Calculated properties

CuZnTe2 (P3m1), (11-20) face, 8.3-Å-thick slab by DFT-HSE06 -> density of states within about 0.2 eV of the Fermi level 0.244 states/eV per atom
1T-TiTe2, iridium dopant on a titanium site (Ir_Ti), on 1 of 9 sublattice sites by optB88-vdW -> density of states within about 0.4 eV of the Fermi level 0.484 states/eV per atom
Ca2Ti2SnO8 (C2/m), (110) face, 15.8-Å-thick slab by vdW-DF2 -> electron affinity 3.67 eV
Ce2Br5 (P2_1/m), (001) face, 13.4-Å-thick slab by PET-OMat-S (machine-learned potential) -> surface energy 0.09 J/m²
YPd2Zn4 (P4_2/mnm) by PET-OMat-S (machine-learned potential) -> formation energy -0.54 eV per atom
Mn2Ga2Si (P-3m1) by SevenNet-0 (machine-learned potential) -> bulk modulus 92 GPa
Pt3AgGa2 (P4/mmm), (110) face, 8.1-Å-thick slab by TASK -> density of states within about 0.2 eV of the Fermi level 0.318 states/eV per atom
Hf3CuGa3 (C2/m), tantalum dopant on a hafnium site (Ta_Hf) (9-fold site), on 1 of 18 sublattice sites by DFT-r2SCAN -> density of states within about 0.4 eV of the Fermi level 0.518 states/eV per atom
CdZnSiGeAs4 (I-4) by sX-LDA -> electron effective mass 0.08 electron masses
As5Te7I (P1), neutral antisite iodine on the tellurium sublattice (I_Te) (site 3 of 7), 26-atom supercell, referenced to the pure elements by r2SCAN+rVV10 (remark: doubtful: it includes the strain energy of another functional's geometry) -> formation energy 0.09 eV
Cd4HgSSe4 (Imm2) by BLYP (remark: doubtful: it includes the strain energy of another functional's geometry) -> formation energy -0.60 eV per atom
Fe2Pt (I41/amd), (001) surface, 16.9 Å film by DFT-PBEsol -> surface energy 2.23 J/m²
NbPd6Cu (P4/mmm), neutral antisite copper on the niobium sublattice (Cu_Nb), 32 atoms per supercell by N12 -> density of states within about 0.4 eV of the Fermi level 0.883 states/eV per atom
Zr4Ru5Ga (P4/mmm), neutral ruthenium vacancy (V_Ru) (site 3 of 3), 40 atoms per supercell by DFT-r2SCAN -> mean outward shift of the defect site's first shell of neighbours -0.004 Å, largest shift of a host atom 0.115 Å
CsRb3Te2Cl8Br4 (P-4m2) by DSH -> theoretical band gap 4.36 eV
NbTi2C3 (P-3m1), (10-10) surface, 10.7 Å film by DFT-r2SCAN -> mean distance to the nearest neighbour 2.081 Å, distance between the film's outermost nuclei 9.518 Å, shortest distance between two atoms 1.990 Å
Ta2Sn3S2Se8 (P3m1) by r2SCAN+D3(BJ) -> density of states within about 0.4 eV of the Fermi level 0.300 states/eV per atom
Cs4H2FBr (Pmmm) by DFT-HSE06 (remark: doubtful: the cell and its end members may not have kept one structure) -> energy of mixing from Cs4H3Br and Cs4F3Br in the Pmmm structure -8.716 meV/atom
Ru5Rh (P-6m2) by DFT-HSE06 -> density of states within about 0.4 eV of the Fermi level 0.694 states/eV per atom
VMo4GeSi2 (I4/mcm), (101) face, 8.6-Å-thick slab by BLYP (remark: doubtful: it includes the strain energy of another functional's geometry) -> surface energy 1.42 J/m²
calcium-intercalated graphite (CaC6), (10-10) face, 5.0-Å-thick slab by DFT-PBEsol -> surface energy 2.75 J/m²
TaNbRu4Rh2 (Pmm2), neutral Ru vacancy (site 4 of 4), 32-atom cell, from the pure elements by r2SCAN+SOC (remark: doubtful: it includes the strain energy of another functional's geometry) -> formation energy 2.21 eV
LiBC2O4F2 (Cmcm), neutral carbon vacancy (V_C), 40 atoms per supercell by DFT-HSE06 -> theoretical widest gap near the Fermi level 4.778 eV, theoretical gap between filled and empty levels 4.778 eV
Ga6PAs5 (Cm), (010) face, 17.9-Å-thick slab by DFT-r2SCAN -> mean distance to the nearest neighbour 2.407 Å, distance between the film's outermost nuclei 16.41 Å, shortest distance between two atoms 2.341 Å
Co3Si (P63/mmc), Li substituting for Co, 1 in 18 by DFT-r2SCAN -> density of states within about 0.4 eV of the Fermi level 1.081 states/eV per atom
CaAg2In2 (Fmmm), Mg substituting for In (5-fold site), 1 in 12 by DFT-PBEsol -> lattice constant a 6.102 Å, lattice constant b 6.112 Å, lattice constant c 24.90 Å, mean distance from the doped site to its 5 nearest neighbours 2.744 Å, change in volume per atom -0.051 %
ScCu2O4 (C2/c), magnesium dopant on a scandium site (Mg_Sc), on 1 of 4 sublattice sites by PBEsol+DMFT -> largest lasting moment of a d shell in the paramagnet 0.537 μB, largest instantaneous moment of a d shell 0.879 μB
Co4Ni (C2/m) by MS0 -> density of states within about 0.2 eV of the Fermi level 0.657 states/eV per atom, spin polarisation near the Fermi level -55.16 %, largest spin moment on one atom 1.745 μB
Co2Si3 (P-3m1) by DFT-r2SCAN -> density of states within about 0.2 eV of the Fermi level 0.299 states/eV per atom
Rh2NiAl (Fm-3m), (110) face, 8.3-Å-thick slab by DFT-HSE06 -> work function 4.67 eV
Cd2SSe (Pmmn), (100) surface, 3.9 Å film by DFT-HSE06 -> ionization energy 5.86 eV
Ta5Nb7 (Cmmm), neutral antisite niobium on the tantalum sublattice (Nb_Ta) (site 2 of 3), 24-atom simulation cell, Nb-rich chemical potentials by r2SCAN-L (remark: doubtful: it includes the strain energy of another functional's geometry) -> formation energy 0.00 eV